{"compound": "rhombohedral SmNaSe2", "space_group": "R-3m, No. 166", "method": "r²SCAN", "cell volume per atom [Å3/atom]": 26.6}
{"compound": "orthorhombic CdCa2SrO4", "space_group": "Cmmm, No. 65", "method": "r²SCAN", "κ_lat along the a axis at 300 K from the phonon Boltzmann equation in r2SCAN [W/(m K)]": 7.73, "lattice contribution to the thermal conductivity along b at 300 K (Boltzmann transport, r2SCAN meta-GGA) [W/(m K)]": 6.54, "c-axis lattice thermal conductivity at 300 K from the Boltzmann transport equation with r2SCAN [W/(m K)]": 9.04, "phonon mean free path at 50% cumulative lattice thermal conductivity at 300 K (BTE, r2SCAN) [nm]": 52.0, "isotopically pure average lattice thermal conductivity at 300 K (r2SCAN, BTE) [W/(m K)]": 7.85, "four-phonon contribution to the total scattering rate of heat-carrying phonons at 300 K (r2SCAN) [%]": 12}
{"compound": "rhombohedral Cd5SeS4", "space_group": "R3m, No. 160", "method": "r2SCAN's bands fitted to HSE06's (with spin-orbit coupling)", "SOC-included HSE06 gap of the input bands [eV]": 1.56}
{"compound": "orthorhombic Cd5Ag5Sr2", "space_group": "Cmmm, No. 65", "method": "r²SCAN", "theoretical density [g/cm³]": 7.61, "energy relative to competing phases [meV per atom]": -1, "E_coh per atom [eV per atom]": 2.18, "density of states at the Fermi level [per eV per atom]": 0.41}
{"compound": "monoclinic Sn3S2Br2", "space_group": "C2/m, No. 12", "method": "optB86b-vdW", "theoretical smallest direct gap [eV]": 1.23}
{"compound": "orthorhombic Cu2Se3", "space_group": "Fdd2, No. 43", "method": "HSE06+D3", "theoretical bandgap [eV]": 0.00}
{"compound": "Pr2Pt2In", "space_group": "P4/mbm", "system": "(211) surface", "method": "PBEsol", "E_surf [J m-2]": 1.08}
{"compound": "tetragonal AlGaMg(001)", "space_group": "I41/amd, No. 141", "method": "r²SCAN", "E_surf [J m-2]": 0.53}
{"compound": "TlIn2GaTe4", "space_group": "I222", "method": "r²SCAN", "remark": "without LO-TO splitting", "highest-frequency Γ mode without LO–TO splitting [cm-1]": 206}
{"compound": "orthorhombic ZrHf2N4", "space_group": "Cmcm, No. 63", "method": "r2SCAN+rVV10", "highest AO figure of merit for longitudinal acoustic waves [10⁻¹⁵ s³/kg]": 5.38, "max. Brillouin FOM (n⁷p²/ρv) [10⁻⁹ m² s/kg]": 667, "orientation-averaged dn/dp [10⁻³ per GPa]": 3.37, "largest stress-optical coefficient [per TPa]": 5.79}
{"compound": "cubic SnO2", "space_group": "Pa-3, No. 205", "method": "HSE06", "n-type Fermi surface complexity factor N_v*K* from HSE06": 1, "effective mass m* of electrons along the axis of smallest mass from the HSE06 hybrid functional [m₀]": 0.20, "HSE06 electron effective mass along the heaviest direction [m₀]": 0.20, "assured electron complexity factor (HSE06)": 1, "assured electron DOS mass m_de calculated with the HSE06 hybrid functional [m₀]": 0.20}
{"compound": "σ-AlTa2", "method": "r²SCAN", "shear elastic modulus [GPa]": 107, "tensile modulus [GPa]": 269}